Crystal & Symmetry & Functional & Result \\
\hline
Nb$_2$Pd$_5$Pt$_5$ & C2/m & DFT (r2SCAN) & CIE L* 84; a* 0.00; b* -2; metric chroma C*$_{ab}$ 2 \\
SrZn$_2$Bi$_2$ & Fmmm & hybrid DFT (HSE06) & computed band gap in the presence of spin-orbit coupling 0.00 eV \\